We ran MN15-L on PdPb (Pnma) and found that its optical reflectance for 589 nm light is 68.40 %, its optical constant n at 589 nm is 2.230, its extinction coefficient κ (λ = 589 nm) is 4.218, its optical constant n at 193 nm is 1.004 and its extinction coefficient κ (λ = 193 nm) is 1.858.

We ran rev-vdW-DF2 on SnC6Si (Amm2) (remark: doubtful: the k-mesh, or the interpolation on it, may be too coarse) and found that its optical reflectance for 589 nm light is 19.65 %, its optical constant n at 589 nm is 2.192 and its extinction coefficient κ (λ = 589 nm) is 0.850.

We ran revTPSS on Pb2H3Br (P-3m1) and found that its optical reflectance for 589 nm light is 37.88 %, its optical constant n at 589 nm is 4.159, its extinction coefficient κ (λ = 589 nm) is 0.406, its optical constant n at 193 nm is 1.086 and its extinction coefficient κ (λ = 193 nm) is 2.080.

When MoSn2S2Se4 (P3m1) is calculated with r²SCAN, the optical reflectance for 589 nm light is 26.75 %, the optical constant n at 589 nm is 3.067, the extinction coefficient κ (λ = 589 nm) is 0.456, the optical constant n at 193 nm is 2.397 and the extinction coefficient κ (λ = 193 nm) is 2.119.